First-principles data

According to r²SCAN+rVV10, Fm-3m Cu(110) on Pnma SrTa2O6(001) (remark: this method failed a lab check: work of separation) has a work of separation per unit area of 1.12 J/m2.

According to r²SCAN+rVV10, KH(100) covered by ZnSb(100) has a work of separation per unit area of 0.194 J/m2, a minimum atom–atom distance between film and substrate of 3.31 Å and an interface dipole Δ of 0.876 eV.